Simulation summary

CdHg₂Zn₃S₆ (Pmm2) by PBEsol (remark: doubtful) → one-third of the trace of the high-frequency dielectric tensor 7.601, directionally averaged lattice thermal conductivity κ_L at room temperature 2.368 W/mK, orientation-averaged phonon thermal conductivity at room temperature for isotopically pure material 2.429 W/mK, orientationally averaged refractive index in the long-wavelength limit 2.757
Rb₂ThAu₂Se₄ (C2/m), lattice parameters set to Rb₂ThAu₂Te₄ values by PBEsol (remark: doubtful) → one-third of the trace of the high-frequency dielectric tensor 5.988, orientationally averaged refractive index in the long-wavelength limit 2.447
KNaZrCl₆ (I4̄) by r2SCAN → one-third of the trace of the high-frequency dielectric tensor 2.848, orientationally averaged refractive index in the long-wavelength limit 1.688, optical birefringence (extraordinary minus ordinary) -0.004
NaLiZnS₂ (P3m1) by PBEsol → one-third of the trace of the high-frequency dielectric tensor 4.854, orientationally averaged refractive index in the long-wavelength limit 2.203
NaICl6 (R-3) by PBEsol → one-third of the trace of the high-frequency dielectric tensor 3.860, orientationally averaged refractive index in the long-wavelength limit 1.965, optical birefringence (extraordinary minus ordinary) -0.035
YScNb2O8 (I-4) by PBEsol → one-third of the trace of the high-frequency dielectric tensor 5.297, orientationally averaged refractive index in the long-wavelength limit 2.301, optical birefringence (extraordinary minus ordinary) -0.091
RbVN₂ (I4̄2d) by r2SCAN (remark: doubtful) → one-third of the trace of the high-frequency dielectric tensor 11.32, orientationally averaged refractive index in the long-wavelength limit 3.365
Na₂InAsI₆ (R3) by PBEsol (remark: doubtful) → one-third of the trace of the high-frequency dielectric tensor 8.536, orientationally averaged refractive index in the long-wavelength limit 2.922
KMgPCl6 (P312), +3.6% biaxial strain in the (10-10) plane, other dimensions held by r²SCAN+D4 → one-third of the trace of the high-frequency dielectric tensor 2.924, orientationally averaged refractive index in the long-wavelength limit 1.710
ordered K₀.₅Rb₁.₅BrClF₂ (Amm2) by r2SCAN → one-third of the trace of the high-frequency dielectric tensor 2.574, orientationally averaged refractive index in the long-wavelength limit 1.604
CaSe (P6₃/mmc) by PBEsol → one-third of the trace of the high-frequency dielectric tensor 4.522, orientationally averaged refractive index in the long-wavelength limit 2.127, optical birefringence (extraordinary minus ordinary) 0.207; vs measured: CaSe (B1, Fm-3m): refractive index 2.274 (at 589 nm); CaSe (rock-salt, Fm-3m): electronic permittivity 5.04
CsTlGeCl₅Br (Imm2) by LDA → one-third of the trace of the high-frequency dielectric tensor 3.600, orientationally averaged refractive index in the long-wavelength limit 1.897
BaCa2I2Br4 (C2) by PBEsol → one-third of the trace of the high-frequency dielectric tensor 3.412, orientationally averaged refractive index in the long-wavelength limit 1.847
Ba₃Sb₂O₈ (R3̄m), lattice parameters set to Ba₃As₂O₈ values by AK13 → one-third of the trace of the high-frequency dielectric tensor 3.466, orientationally averaged refractive index in the long-wavelength limit 1.862, optical birefringence (extraordinary minus ordinary) 0.068
Cs₂Sr₂PBi (P4mm), biaxially strained by +3% in the (100) plane by PBEsol (remark: doubtful) → one-third of the trace of the high-frequency dielectric tensor 6.699, orientationally averaged refractive index in the long-wavelength limit 2.588
SrCu₂O₂ (I4₁/amd), ε_[110] = -0.8%, uniaxial by r²SCAN+D4 (remark: doubtful: the differences between the cells may be largely numerical noise or rounding) → one-third of the trace of the high-frequency dielectric tensor 5.609
YInO₃ (R3c) by PBEsol → one-third of the trace of the high-frequency dielectric tensor 4.545, orientationally averaged refractive index in the long-wavelength limit 2.132, optical birefringence (extraordinary minus ordinary) -0.053
chalcopyrite CuBTe₂ by PBEsol (remark: doubtful) → one-third of the trace of the high-frequency dielectric tensor 12.41, orientationally averaged refractive index in the long-wavelength limit 3.523
ordered Ga₀.₂₅Al₀.₇₅As₀.₇₅Sb₀.₂₅ (Cm) by PBEsol (remark: doubtful) → one-third of the trace of the high-frequency dielectric tensor 11.18, orientationally averaged refractive index in the long-wavelength limit 3.344
CaAs₂O₆ (P3̄1m) by PBEsol → one-third of the trace of the high-frequency dielectric tensor 3.632, orientationally averaged refractive index in the long-wavelength limit 1.906, optical birefringence (extraordinary minus ordinary) -0.195; vs measured: refractive index 1.635 (at 589 nm, greatest principal value)
Rb₂InSbTe₄ (P2/m), lattice parameters set to Rb₂YSbTe₄ values by r2SCAN (remark: doubtful) → one-third of the trace of the high-frequency dielectric tensor 9.412, orientationally averaged refractive index in the long-wavelength limit 3.068
Na₂BeGeS₄ (I4̄) by r2SCAN → one-third of the trace of the high-frequency dielectric tensor 4.428, orientationally averaged refractive index in the long-wavelength limit 2.104, optical birefringence (extraordinary minus ordinary) -0.003
TiIrBi (F4̄3m) by PBEsol (remark: doubtful) → one-third of the trace of the high-frequency dielectric tensor 22.02, orientationally averaged refractive index in the long-wavelength limit 4.692
B₂PAs (P4̄m2), at p = 16 GPa by SOGGA11 (remark: doubtful) → one-third of the trace of the high-frequency dielectric tensor 9.895, orientationally averaged refractive index in the long-wavelength limit 3.146
CsScCdCl₆ (P312) by GAM → one-third of the trace of the high-frequency dielectric tensor 2.688, orientationally averaged refractive index in the long-wavelength limit 1.639, optical birefringence (extraordinary minus ordinary) -0.105
Na₂ZnSnSe₃S (Cm) by r2SCAN (remark: doubtful) → one-third of the trace of the high-frequency dielectric tensor 4.799, orientationally averaged refractive index in the long-wavelength limit 2.191
elpasolite-type NaK₂GaF₆ (Fm3̄m) by r2SCAN → one-third of the trace of the high-frequency dielectric tensor 2.004, orientationally averaged refractive index in the long-wavelength limit 1.416, optical birefringence (extraordinary minus ordinary) 0.000
ordered K₂.₅Rb₀.₅TeF (I4/mmm) by PBEsol → one-third of the trace of the high-frequency dielectric tensor 3.733, orientationally averaged refractive index in the long-wavelength limit 1.932, optical birefringence (extraordinary minus ordinary) -0.002
LaYMo2N6 (Amm2), -2.25% biaxial strain in the (010) plane by r2SCAN (remark: doubtful) → one-third of the trace of the high-frequency dielectric tensor 8.898, orientationally averaged refractive index in the long-wavelength limit 2.983
Na₄LiInO₄ (C2) by GAM (remark: doubtful) → one-third of the trace of the high-frequency dielectric tensor 3.466, orientationally averaged refractive index in the long-wavelength limit 1.862
Rb₂LaBiS₄ (P2/m) by r2SCAN → one-third of the trace of the high-frequency dielectric tensor 5.381, orientationally averaged refractive index in the long-wavelength limit 2.320
Cd₂PbS₃ (P6₃mc) by PBEsol → one-third of the trace of the high-frequency dielectric tensor 6.709, orientationally averaged refractive index in the long-wavelength limit 2.590